Simulation summary

formula & space group & case & theory & result & measured \\
\hline
FeB-type zirconium monogermanide & - & - & r2SCAN & lattice parameter a 7.099 Å; lattice parameter b 3.914 Å; c-axis lattice parameter 5.410 Å; density 7.240 g cm⁻³; mean distance to the closest neighbouring atom 2.697 Å; distance from germanium to the closest atom in its first coordination shell 2.649 Å & - \\
Mn2S3 & R-3c & -1% biaxial strain in the (0001) plane & PBEsol & lattice parameter a 5.627 Å; c-axis lattice parameter 15.68 Å; density 4.774 g cm⁻³; mean distance to the closest neighbouring atom 2.260 Å; distance from manganese to the closest atom in its first coordination shell 2.260 Å; maximum first-shell Mn–neighbour separation r_max 2.299 Å & - \\
In3Ga3AsP5 & Pm & - & HSE06 & lattice parameter a 6.952 Å; lattice parameter b 12.20 Å; c-axis lattice parameter 6.952 Å; density 4.411 g cm⁻³; mean distance to the closest neighbouring atom 2.426 Å; conventional unit cell angle β 90.77 ° & - \\
calcium pyroniobate (Ca2Nb2O7) & C2/m & - & r2SCAN & lattice parameter a 6.799 Å; lattice parameter b 9.666 Å; c-axis lattice parameter 5.479 Å; density 3.552 g cm⁻³; mean distance to the closest neighbouring atom 1.938 Å; conventional unit cell angle β 101.0 ° & Ca2Nb2O7 (phase not stated): density 4.39 g/cm³ \\
In5Ga3As5Sb3 & R3m & +2.4% biaxial strain in the (0001) plane & r2SCAN & lattice parameter a 4.434 Å; c-axis lattice parameter 84.23 Å; density 5.290 g cm⁻³; mean distance to the closest neighbouring atom 2.634 Å; maximum first-shell As–neighbour separation r_max 2.692 Å; (0001) out-of-plane strain -1.302 % & - \\
La2Y3LuO9 & P3m1 & -1.2% uniaxial strain along [0001] & r2SCAN & lattice parameter a 3.753 Å; c-axis lattice parameter 17.56 Å; density 6.696 g cm⁻³; mean distance to the closest neighbouring atom 2.315 Å; distance from oxygen to the closest atom in its first coordination shell 2.203 Å; maximum first-shell O–neighbour separation r_max 3.158 Å & - \\
Ca6Cd2N & Fm-3m & -0.5% biaxial strain in the (111) plane & r2SCAN & lattice parameter a 10.07 Å; density 3.115 g cm⁻³; mean distance to the closest neighbouring atom 2.655 Å; distance from calcium to the closest atom in its first coordination shell 2.397 Å; maximum first-shell Ca–neighbour separation r_max 2.397 Å; (111) out-of-plane strain 0.232 % & - \\
AuCu2In2 & I4mm & - & r2SCAN & lattice parameter a 3.167 Å; c-axis lattice parameter 17.71 Å; density 10.36 g cm⁻³; mean distance to the closest neighbouring atom 2.695 Å & - \\
In6GaAlN8 & P3m1 & +1.2% biaxial strain in the (0001) plane & r2SCAN & lattice parameter a 6.968 Å; c-axis lattice parameter 5.530 Å; density 6.410 g cm⁻³; mean distance to the closest neighbouring atom 2.017 Å; distance from nitrogen to the closest atom in its first coordination shell 1.885 Å; maximum first-shell N–neighbour separation r_max 2.193 Å & - \\
ordered Ga0.75Al0.25Sb & Amm2 & - & r2SCAN & lattice parameter a 4.351 Å; lattice parameter b 8.696 Å; c-axis lattice parameter 12.28 Å; density 5.168 g cm⁻³; mean distance to the closest neighbouring atom 2.659 Å & - \\
Pb7Se3Te4 & R-3m & +0.8% uniaxial strain along [0001] & r2SCAN & lattice parameter a 4.501 Å; c-axis lattice parameter 77.91 Å; density 8.008 g cm⁻³; mean distance to the closest neighbouring atom 3.165 Å; distance from selenium to the closest atom in its first coordination shell 3.115 Å; maximum first-shell Se–neighbour separation r_max 3.118 Å & - \\
MgHg5S3Te3 & P3m1 & - & r2SCAN & lattice parameter a 4.410 Å; c-axis lattice parameter 21.63 Å; density 6.866 g cm⁻³; mean distance to the closest neighbouring atom 2.614 Å & - \\